DFT results

Q: What does r²SCAN+U give for Co2AgF6 [P-1]?
A: The Ag 4d electron count per atom (filled states) is 9.4, the mean energy of the filled silver 4d states measured from the valence band edge is -2.28 eV, the Co 3d electron count per atom (filled states) is 7.1, the mean energy of the filled cobalt 3d states measured from the valence band edge is -2.51 eV, the F 2p electron count per atom (filled states) is 5.7 and the mean energy of the filled fluorine 2p states measured from the valence band edge is -4.02 eV.

Q: What does r²SCAN give for Pt6CrSc [P4/mmm]?
A: The Sc 3d electron count per atom (filled states) is 1.9, the occupied Sc 3d band center relative to the Fermi level is -3.20 eV, the Cr 3d electron count per atom (filled states) is 4.9, the occupied Cr 3d band center relative to the Fermi level is -1.87 eV, the Pt 5d electron count per atom (filled states) is 8.9 and the occupied Pt 5d band center relative to the Fermi level is -3.51 eV.

Task: estimate the r²SCAN result for LaAu6In2 [Immm].
Answer: La 5d electron count per atom (filled states) 2.0, occupied La 5d band center relative to the Fermi level -3.11 eV, La 4f electron count per atom (filled states) 0.2, occupied La 4f band center relative to the Fermi level -2.60 eV, Au 5d electron count per atom (filled states) 9.7 and occupied Au 5d band center relative to the Fermi level -4.58 eV

Task: estimate the r²SCAN result for IrSc6As2 [P-62m].
Answer: Sc 3d electron count per atom (filled states) 1.9, occupied Sc 3d band center relative to the Fermi level -1.99 eV, Ir 5d electron count per atom (filled states) 8.0, occupied Ir 5d band center relative to the Fermi level -3.18 eV, As 4s electron count per atom (filled states) 1.6 and occupied As 4s band center relative to the Fermi level -11.61 eV